Crystal, Case, Method, Remark, Result
Zn_5 cluster adsorbed on Mo(110), lowest-energy non-flat-lying structure, r2SCAN+rVV10, -, minimum Zn-Zn interatomic distance in the cluster 2.46 angstrom; shortest bond length to surface Mo 2.56 angstrom; overall charge state of the cluster from Bader charge analysis -0.50 e; net Hirshfeld spin moment of the cluster 0.0 Bohr magnetons; cluster/support interaction energy with the isolated cluster kept at its adsorbed geometry (positive for attraction) 8.61 eV
Zn_3 adsorbed on the (2×2) O(hcp)/Ru(0001) surface at 0.25 ML O coverage, lowest in energy among the flat-lying isomers, r2SCAN+rVV10, the slab's magnetism may be an artefact, minimum Zn-Zn interatomic distance in the cluster 2.53 angstrom; shortest bond length to surface Ru 2.51 angstrom; overall charge state of the cluster from Bader charge analysis 0.79 e; net Hirshfeld spin moment of the cluster 0.0 Bohr magnetons; cluster/support interaction energy with the isolated cluster kept at its adsorbed geometry (positive for attraction) 4.82 eV